Within DD-PBE0 on HSE06 geometries, the vacancy-zinc pair (VN–ZnAl) in w-AlN (charge +1, spin 1/2, about Cs symmetry) is found to have a net spin magnetization summed over all Al sites of 0.59 electrons, a net spin magnetization summed over all N sites of 0.28 electrons and a net spin magnetization summed over all Zn sites of 0.12 electrons. Within PBEsol on HSE06 geometries, the vacancy-nitrogen pair (VO–NO) in theta-Al2O3 (charge 0, spin 1/2, on the O site with 3 Al at a mean 1.83 Å and the O site with 4 Al at a mean 1.93 Å, about Cs symmetry) (remark: this charge is never the stable one) is found to have a net spin magnetization summed over all Al sites of 0.67 electrons, a net spin magnetization summed over all N sites of 0.04 electrons and a net spin magnetization summed over all O sites of 0.29 electrons.